Task: estimate the r²SCAN with HSE06 band edges result for S on F's site in LiSbF6 (space group R-3) (remark: further charges may be stable).
Answer: emission FWHM at 300 K for hole capture in charge state -1 0.70 eV

Q: What does HSE06 give for zirconium incorporated on the scandium sublattice neighboring a vacant scandium site in cubic scandium(III) oxide (remark: the host may rearrange around Zr_Sc–v_Sc(+2); the host may rearrange around v_Sc(+2); a lower state of v_Sc(+2) may be missing)?
A: The complex binding energy for Fermi level at the host's own trapped hole's level (positive = bound) is -0.33 eV.

Task: estimate the r²SCAN+rVV10 with HSE06 band edges result for a sulfur antisite on the cadmium site in Cd3TeS2 (space group Fdd2) (on the 16b lattice site at 0.02, 0.08, 0.51) (remark: further charges may be stable).
Answer: emission FWHM at 300 K for hole capture in charge state -1 0.44 eV

Q: What does r²SCAN+rVV10 with HSE06 band edges give for Zn on Ba's site in Ba2ZnBi2 (space group Ibam) (remark: further charges may be stable)?
A: The transition level ε(0/−2) measured from the VBM is 0.19 eV and the transition level ε(0/−2) measured down from the CBM is 0.36 eV.

Task: estimate the r2SCAN result for a (110) slab of tantalum dihydride (space group Fm-3m) (top layer TaH2, then TaH2).
Answer: surface energy 1.67 J/m2

Task: estimate the HSE06 result for As migration by the interstitial mechanism in InGaZnO4 (space group P2/m) (ordered crystalline, charge +3).
Answer: migration energy (Em) parallel to [0 1 0] 1.45 eV

Q: What does r²SCAN+rVV10 with HSE06 band edges give for a thorium antisite on the potassium site in ThK2SeS2 (space group C2/m) (Wyck. 2d, x/a = 0, y/b = 0.5, z/c = 0.5)?
A: The acceptor ionization energy (0/−1) is 3.46 eV and the transition level ε(0/−1) measured down from the CBM is 0.21 eV.

Q: What does r2SCAN give for a random solid solution of AgIn0.9Ga0.1O2 (space group R-3m)?
A: The mean atomic volume is 14.4 Å³ per atom.